Calculated properties

PBE0-D3(BJ)/SMD//B3LYP-D4 run on Si–O bond cleavage in Si(OSiH3)(OH)2-OSiH3 (a cluster model of SiO2) by HF in aqueous solution, explicit solvation by 4 further H2O, 1 mol dm⁻³ etchant, by an associative mechanism (remark: this method missed its lab check) finished: Gibbs free energy of the reactant complex relative to the separated reactants at 25 °C = 14.5 kJ/mol, relative Gibbs energy of TS1 (Si-F formation, 25 °C, separated reactants taken as zero) = 61.1 kJ/mol, relative free energy ΔG of the adduct IM1 at 25 °C (separated reactants taken as zero) = 42.4 kJ/mol, relative Gibbs energy of the adduct INT2 (25 °C, separated reactants as zero) = 49.8 kJ/mol, relative Gibbs energy of intermediate 3 (adduct, 25 °C, separated reactants = 0) = 47.7 kJ/mol, G(product complex) − G(separated reactants) at 25 °C = 14.4 kJ/mol